First-principles data

* BaCd2F6 (P-31m): DFT-r2SCAN nearest neighbours (Cd–F) 2.23 Å, nearest neighbours (Ba–F) 2.62 Å
* CaSn2 (Cmmm): DFT-r2SCAN absorption of a small sphere in water (400 to 700 nm) 13 μm²/μm³, absorption of a small sphere in water (700 to 1350 nm) 3.0 μm²/μm³
* PdPtGa<sub>2</sub> (P2<sub>1</sub>): DFT-r2SCAN reflectance (450 nm) 52 %, reflectance (550 nm) 56 %, reflectance (633 nm) 51 %, reflectance (650 nm) 50 %
* Ta3RhBe8 (P3m1): DFT-r2SCAN absorption of a small sphere in water (400 to 700 nm) 13 μm²/μm³, absorption of a small sphere in water (700 to 1350 nm) 3.5 μm²/μm³
* K3TbDy2O6 (C2/m): DFT-r2SCAN distance to the next valence band 0.00 eV
* Ba<sub>3</sub>YIr<sub>2</sub>O<sub>9</sub> (P-3m1): DFT-r2SCAN net magnetic moment 0.20 μB per atom
* Ba<sub>3</sub>U<sub>2</sub>O<sub>7</sub> (C2): r²SCAN+U other spins edge below the valence band top 3.09 eV, other spins edge above the conduction band bottom 0.02 eV
* La<sub>2</sub>Co<sub>2</sub>Ga (Immm): DFT-r2SCAN net magnetic moment 0.00 μB per atom
* NaPb<sub>2</sub>LaI<sub>8</sub> (P2/m): r²SCAN+rVV10 energy above hull 56 meV/atom, cohesive energy 3.08 eV/atom, density 5.11 g/cm³, formation energy with spin-orbit coupling -1.095 eV/atom
* CsSiB<sub>3</sub>O<sub>7</sub> (Pna2<sub>1</sub>): DFT-r2SCAN electrons per atom (filled shells, O 2p) 5.0, band centre from the valence band top (filled shells, O 2p) -2.91 eV
* Zr5Ru4Ag (P4/mmm): DFT-r2SCAN elastic constant (C11) 307 GPa, elastic constant (C12) 101 GPa, elastic constant (C13) 114 GPa, elastic constant (C33) 241 GPa, elastic constant (C44) 61.7 GPa, elastic constant (C66) 55.1 GPa
* Co<sub>3</sub>(PO<sub>4</sub>)<sub>4</sub> (P2<sub>1</sub>/c): r²SCAN+U energy above hull 179 meV/atom, density 3.21 g/cm³
* K<sub>2</sub>Ca<sub>2</sub>BiSb (P4mm): r²SCAN+SOC r2SCAN gap with the coupling 1.49 eV
* Ba<sub>2</sub>Eu<sub>2</sub>Bi<sub>2</sub>O (I4/mmm): r²SCAN+rVV10 volume 32.5 Å³ per atom
* AgBrCl<sub>2</sub> (R-3m): r²SCAN+rVV10 electron density of states mass 0.58 m_e, effective density of conduction states at 300 K 1.1e+19 per cm³, distance to the next conduction band 3.66 eV, hole mass 1.3 m_e, hole density of states mass 2.6 m_e, effective density of valence states at 300 K 1.1e+20 per cm³
* Sr4Sb2O (P21/m): r²SCAN+rVV10 shifted to the HSE06 gap refractive index at 589 nm (nearly perpendicular to the ab plane) 3.27, refractive index at 589 nm (along b) 3.36, refractive index at 589 nm (at 8° from a) 3.49
* Pb<sub>3</sub>GeBr<sub>8</sub> (R-3m): r²SCAN+rVV10 electrons per atom (filled shells, Pb 6s) 2.0, band centre from the valence band top (filled shells, Pb 6s) -6.58 eV, electrons per atom (filled shells, Pb 6p) 1.4, electrons per atom (filled shells, Ge 4s) 2.0, band centre from the valence band top (filled shells, Ge 4s) -6.13 eV, electrons per atom (filled shells, Ge 4p) 1.6
* NaErSe2 (R-3m): DFT-r2SCAN electrons per atom (filled shells, Er 5d) 1.8, electrons per atom (filled shells, Se 4p) 4.9, band centre from the valence band top (filled shells, Se 4p) -1.74 eV
* Mn<sub>7</sub>GaN<sub>2</sub> (P4/mmm): r²SCAN+SOC orbital moments (spins along c, N) -0.002 μB, orbital moments (spins along a, N) -0.001 μB
* RuPd (P4/nmm): DFT-r2SCAN wavelength (dip in reflectance) 410 nm, reflectance (dip in reflectance) 73 %
* Sm<sub>3</sub>InS<sub>6</sub> (Pnnm): r²SCAN shifted to the HSE06 gap refractive index at long wavelengths 2.67, electronic permittivity 7.11, refractive index at 589 nm 2.91, birefringence at long wavelengths 0.068, birefringence at 589 nm 0.137, onset of direct absorption at 1 per μm 2.33 eV
* MnPdRhSe<sub>4</sub> (Cm): DFT-r2SCAN states at the Fermi level 0.31 per eV per atom
* Sc4Ir2In5 (P2/m): DFT-r2SCAN formation energy -0.68 eV per atom
* Rh<sub>4</sub>Ge<sub>3</sub>Si (Pm): DFT-r2SCAN unscreened plasma energy of free electrons 3.48 eV, least unscreened plasma energy over polarisations 1.92 eV, sunlight absorbed by an opaque piece 52 %, daylight through a 10 nm film 20 %, mean interband ε2 from 800 to 2500 nm 10